Formula	Space group	Functional	Electronic DOS in a window of about ±0.2 eV centered on the Fermi energy [states/eV per atom]
Ti6Ga2N (titanium gallium nitride)	I4/mmm	DFT (r2SCAN)	1.026